Calculated properties

Task: estimate the r2SCAN+rVV10 result for Ce1 Na3 Se6 Y2 (space group No. 12).
Answer: distance to the next valence band of its spin 1.51 eV and distance to the valence top of the other spin 1.48 eV

Q: What does r²SCAN give for B2 Co1 Nb1 (space group No. 62)?
A: The resistivity times mean free path along worst axis is 30.4 ×10⁻¹⁶ Ω m².

Task: estimate the r²SCAN result for Cu5 Pd6 Te1 (space group No. 71).
Answer: plasma frequency 4.07 eV, rms Fermi velocity 5.33 ×10⁵ m/s, resistivity times mean free path 16.7 ×10⁻¹⁶ Ω m², lowest plasma frequency 3.43 eV, highest plasma frequency 4.99 eV and resistivity times mean free path along best axis 11.9 ×10⁻¹⁶ Ω m²

Q: What does r2SCAN+rVV10 shifted to the HSE06 gap give for Ho1 Na1 Se2 (space group No. 166) (remark: 4f levels left out)?
A: The onset of direct absorption at 1 per μm is 3.71 eV, the computed onset above band gap is 1.07 eV, the onset of direct absorption at 10 per μm is 3.77 eV, the direct absorption at 589 nm is 0.00 per μm and the efficiency of an ideal solar cell 0.5 μm thick by direct absorption is 0.3 %.

Task: estimate the r²SCAN result for Al2 Ni9 V1 (space group No. 123) (remark: metallic, and in good metals electrons carry most of the heat).
Answer: bulk over shear modulus 2.00, longitudinal sound speed 6.68 km/s, transverse sound speed 3.66 km/s, mean sound speed 4.08 km/s, Debye temperature 548 K and minimum lattice thermal conductivity 1.6 W/(m K)

Task: estimate the r²SCAN result for ordered AmSe₁.₇₅S₀.₂₅ (space group No. 1).
Answer: mean Bader basin volume (Am) 20.2 Å³, mean Bader basin volume (Se) 25.7 Å³ and mean Bader basin volume (S) 26.1 Å³

Q: What does r²SCAN give for Ba2 O1 Sc2 Sn2 (space group No. 139)?
A: The field gradient Vzz (Ba) is 4.82 ×10²¹ V/m², the field gradient's asymmetry (Ba) is 0.00, the quadrupole coupling size (Ba) is 27.5 MHz, the highest NQR line (Ba) is 13.8 MHz, the field gradient Vzz (Sc) is 0.48 ×10²¹ V/m² and the field gradient's asymmetry (Sc) is 0.84.

Q: What does r2SCAN+rVV10 give for Au1 Cs2 Mn1 S4 (space group No. 38)?
A: The volume is 36.6 Å³/atom.

Q: What does r²SCAN give for In5 Mg1 (space group No. 187)?
A: The permittivity at 633 nm (ε1) is -43 and the permittivity at 633 nm (ε2) is 13.

Task: estimate the r²SCAN result for the 193Ir Mössbauer spectrum of Ir2 La4 Rh1 (space group No. 12).
Answer: isomer shift against Ir metal (Ir) 3.23 mm/s

Task: estimate the r²SCAN result for Co3Pt13 (space group Amm2).
Answer: magnetic moment 0.73 μB/atom

Task: estimate the r²SCAN result for La3 Mg1 N3 (space group No. 123).
Answer: states at the Fermi level 0.41 per eV per atom

Q: What does r²SCAN give for Mo1 Pd4 Rh1 (space group No. 10)?
A: The field gradient Vzz (Mo) is -4.26 ×10²¹ V/m², the field gradient's asymmetry (Mo) is 0.42, the quadrupole coupling size (Mo) is 2.26 MHz, the highest NQR line (Mo) is 0.657 MHz, the field gradient Vzz (Rh) is 3.82 ×10²¹ V/m² and the field gradient's asymmetry (Rh) is 0.69.

Task: estimate the r²SCAN result for Hf2ZrAl2 (space group P4/mbm).
Answer: unscreened plasma energy of free electrons 4.46 eV, least unscreened plasma energy over polarisations 3.02 eV, lowest plasmon 16.83 eV, sunlight absorbed by an opaque piece 46 %, daylight through a 10 nm film 35 % and width of hyperbolic range 0.00 eV

Q: What does r²SCAN give for Fe1 Si1 U1 (space group No. 62)?
A: The magnetic moment is 0.18 μB/atom.

Q: What does r2SCAN + SOC give for C₁₇H₁₈O₄S (space group No. 4)?
A: The valence spin splitting is 0.00 meV and the conduction spin splitting is 0.00 meV.

Q: What does r²SCAN give for S2 Sn1 Zr1 (space group No. 194)?
A: The resistivity times mean free path along worst axis is 60.5 ×10⁻¹⁶ Ω m² and the spin polarisation of current is 6 %.

Task: estimate the r²SCAN result for Ag3 Bi4 O12 (space group No. 204).
Answer: mean Bader basin volume (Ag) 14.6 Å³, mean Bader basin volume (Bi) 15.6 Å³ and mean Bader basin volume (O) 13.9 Å³

Task: estimate the r²SCAN result for Ir1 Na1 O4 Pt1 (space group No. 74).
Answer: formation energy -0.97 eV/atom

Task: estimate the r²SCAN result for Mg1 Mn2 Pd9 (space group No. 123).
Answer: largest spin moment within a sphere 4.18 μB

Task: estimate the r²SCAN result for Cd1 O3 Se1 (space group No. 14).
Answer: electrons per atom (filled shells, Cd 4d) 9.9, band centre from the valence band top (filled shells, Cd 4d) -6.07 eV, electrons per atom (filled shells, Se 4p) 2.1, band centre from the valence band top (filled shells, Se 4p) -4.52 eV, electrons per atom (filled shells, O 2p) 5.0 and band centre from the valence band top (filled shells, O 2p) -2.47 eV

Q: What does r2SCAN+rVV10 give for ordered Mg₀.₂₅Cd₀.₇₅Cl₂ (space group No. 166)?
A: The hole mass (in the ab plane) is 3.7 m_e and the hole mass (along c) is 1.9 m_e.

Task: estimate the r²SCAN result for Ca2Au2Ga (space group Immm).
Answer: absorption of a small sphere in water (400 to 700 nm) 33 μm²/μm³ and absorption of a small sphere in water (700 to 1350 nm) 4.8 μm²/μm³

Task: estimate the r2SCAN+rVV10 result for the 121Sb Mössbauer spectrum of As1 Cs4 Rb2 Sb1 (space group No. 187).
Answer: isomer shift against InSb (Sb) 0.85 mm/s, quadrupole coupling (Sb) -1.12 mm/s, field gradient Vzz (Sb) 2.56 ×10²¹ V/m² and field gradient's asymmetry (Sb) 0.00